strontium magnesium oxide (Sr$_{5}$MgO$_{6}$) (space group C2/m, no. 12), biaxially strained by +3% in the (100) plane / PBEsol (remark: without LO-TO splitting) / highest optical phonon frequency at Γ: 433 cm⁻¹
Ru5Ga (space group Cmmm) / r2SCAN / minimum optical phonon frequency ω$_{min}$ at the Γ point (imaginary modes negative): 58.42 cm⁻¹
rubidium telluride (Rb$_{2}$Te) (space group P4/nmm, no. 129) / r2SCAN / calculated minimum vertical band gap: 2.099 eV
TiNbMoCu intermetallic (space group F$\bar{4}$3m, no. 216) / WC / near-Fermi-level density of states (DOS, window half-width ≈ 0.2 eV): 1.006 states/eV per atom / average band velocity magnitude at E$_{F}$: 3.369 10⁵ m/s
Pd5Hg (space group Cmmm) / MS-PBEl / near-Fermi-level density of states (DOS, window half-width ≈ 0.2 eV): 1.158 states/eV per atom
HRhSe2 (space group Pmn2_1), lattice parameters set to HRhS2 values / HSE12 / calculated electronic band gap: 0.73 eV
silver zinc lead selenide (Ag$_{2}$ZnPbSe$_{4}$) (space group I$\bar{4}$2m, no. 121), at p = 3 GPa / optB88-vdW (remark: doubtful: the pseudopotential, basis or grid may have caused an error; without LO-TO splitting) / highest optical phonon frequency at Γ: 235 cm⁻¹
TaSn intermetallic (space group P6/mmm, no. 191) / WC / near-Fermi-level density of states (DOS, window half-width ≈ 0.2 eV): 0.596 states/eV per atom
Cd$_{4}$PbS$_{3}$Se$_{2}$ (space group C2/m, no. 12) / HSE06 (remark: doubtful: it includes the strain energy of another functional's geometry) / formation energy per atom: -0.62 eV per atom
chalcopyrite CuGaS2 (space group I-42d) / PBEsol / formation energy per atom: -0.62 eV per atom
yttrium gold telluride (Y$_{2}$Au$_{2}$Te) (space group P$\bar{6}$m2, no. 187) / r2SCAN / bulk modulus B: 72 GPa
Sc$_{4}$AgAl$_{3}$ intermetallic (space group Pmmm, no. 47) / PBEsol / near-Fermi-level density of states (DOS, window half-width ≈ 0.2 eV): 0.696 states/eV per atom / G$_{Hill}$: 39.85 GPa / Young's modulus (Voigt–Reuss–Hill average): 103.2 GPa / polycrystalline Poisson's ratio ν (Hill average): 0.295 / longitudinal sound speed in the polycrystalline material: 5.837 km/s / polycrystalline transverse sound velocity: 3.148 km/s
Co$_{7}$Au intermetallic (space group Fm$\bar{3}$m, no. 225) / LDA / net magnetic moment μ: 1.38 μB/atom
Sc6IrRuPt4 (space group C2/m) / r2SCAN (remark: doubtful: the cells may differ in a second way, such as a distortion that only some of them made, so their differences needn't come from the stated change) / near-Fermi-level density of states (DOS, window half-width ≈ 0.4 eV): 0.523 states/eV per atom / excess enthalpy over a mechanical mixture of P$\bar{3}$m1 Sc$_{3}$RuPt$_{2}$ and P$\bar{3}$m1 Sc$_{3}$IrPt$_{2}$: 0.979 meV atom⁻¹
Li$_{2}$AgSn intermetallic (space group F$\bar{4}$3m, no. 216) / HISS / minimum optical phonon frequency ω$_{min}$ at the Γ point (imaginary modes negative): 122.0 cm⁻¹
lead oxide (PbO$_{2}$) (space group Pnnm, no. 58) / PBEsol / minimum optical phonon frequency ω$_{min}$ at the Γ point (imaginary modes negative): 13.07 cm⁻¹